Computed values

rev-vdW-DF2 predicts that Pd3Ag (Pm-3m) has a density of states N(E) averaged over approximately E_F ± 0.2 eV of 1.064 states/eV per atom.
rVV10 predicts that rhombohedral Ge3S2SeTe3 (R3) (constrained to the Hf3S2SeTe3 lattice) has a lowest optical phonon frequency at Γ (imaginary shown as negative) of -85.62 1/cm.
r²SCAN gives RuGa2Al6 (P-62m) an enthalpy of formation of -0.21 eV per atom.
PBEsol gives cubic Zn2Sc6O (Fm-3m) a density of states N(E) averaged over approximately E_F ± 0.2 eV of 0.795 states/eV per atom, a G_Hill of 55.37 GPa, a Young's modulus (Voigt–Reuss–Hill average) of 135.7 GPa, a C11 of 142.6 GPa, a C12 of 52.38 GPa and a C44 of 63.53 GPa.
optB88-vdW gives KGaPo2 (I4/mcm) (remark: doubtful: it includes the strain energy of another functional's geometry) an enthalpy of formation of -0.56 eV per atom.
r2SCAN+SOC predicts that rhombohedral Zr2AlC (R3m) (constrained to the Ti2AlC lattice) has a density of states N(E) averaged over approximately E_F ± 0.2 eV of 0.606 states/eV per atom and a ⟨v_F⟩ of 3.321 10⁵ m/s.
vdW-DF-cx gives AuInSe2 (R3m) (on the lattice of TlInSe2) a density of states N(E) averaged over approximately E_F ± 0.2 eV of 0.350 states/eV per atom and a ⟨v_F⟩ of 3.212 10⁵ m/s.
PBEsol predicts that orthorhombic TiSiO4 (Cmmm) (external pressure of 20 GPa) (remark: without LO-TO splitting) has a highest Γ-point phonon frequency of 934 1/cm.
r²SCAN predicts that orthorhombic ZrTiSi2 (Amm2) has an enthalpy of formation of -0.85 eV per atom.
MACE-MPA-0 (machine-learned potential) gives orthorhombic Ba4AlGa3O10 (Fmm2) (remark: without LO-TO splitting) a highest Γ-point phonon frequency of 719 1/cm.
MACE-MPA-0 (machine-learned potential) gives trigonal BaMgZn2Al2 (P-3m1) a lowest optical phonon frequency at Γ (imaginary shown as negative) of 66.91 1/cm.
r2SCAN+rVV10 predicts that tetragonal CaAu2Si2 (I4/mmm) has an enthalpy of formation of -0.52 eV per atom.
r²SCAN gives beta-HfMo2O8 (C2/c) ((001) biaxial strain, ε = +2%) a lattice strain perpendicular to the (001) planes of -1.422 %.
MS-PBEl predicts that NbSi3C4 (P3m1) (remark: doubtful: it includes the strain energy of another functional's geometry) has an enthalpy of formation of -0.04 eV per atom.
r2SCAN+SOC gives orthorhombic ZrGaInAl (Pmmm) an enthalpy of formation of -0.37 eV per atom.
HSE06 gives tetragonal Cu2InGaSe4 (I-4) a calculated bandgap of 1.11 eV.
DSH gives trigonal Sc2O2S (P-3m1) ([0001] axis strained uniaxially by -4.5%) a calculated bandgap of 4.23 eV.
PBEsol predicts that tetragonal Be2PAt (I-42d) has a bulk modulus B_0 of 56 GPa.
r²SCAN predicts that rhombohedral Mg2BeHgS4 (R3m) has a cell volume per atom of 21.3 A^3/atom.
HSE06 predicts that tetragonal Ca4Mn4Sn3Ge (I4mm) (remark: not the ground state) has a density of states N(E) averaged over approximately E_F ± 0.4 eV of 0.305 states/eV per atom, a DOS spin polarization near E_F of -37.61 % and a largest single-site spin moment (m_max) of 4.529 Bohr magnetons.
PBEsol gives hexagonal BaPtCu4 (P-6m2) a cell volume per atom of 16.7 A^3/atom.
r²SCAN gives CdHg2Se2Te (Cmc21) a lowest optical phonon frequency at Γ (imaginary shown as negative) of 19.01 1/cm, a mean κ_lat (T = 300 K) of 0.537 W/(m·K) and a direction-averaged lattice contribution to the thermal conductivity at 300 K with every element isotopically pure of 0.538 W/(m·K).
r²SCAN gives CsKBrI (R3m) (+1% uniaxial strain along [0001]) a lowest optical phonon frequency at Γ (imaginary shown as negative) of 53.02 1/cm, an average high-frequency dielectric constant of 2.594, a long-wavelength index of refraction (isotropic average) of 1.611 and a signed birefringence (n_ε − n_ω) of 0.008.
LDA gives monoclinic Ta3NbCN3 (Pm) an enthalpy of formation of -1.27 eV per atom.